DFT results

| crystal | space group | functional | ΔEf [eV/atom] |
|---|---|---|---|
| triclinic ordered VBr1.5Cl1.5 | P1 | r2SCAN+U+rVV10 | -1.24 |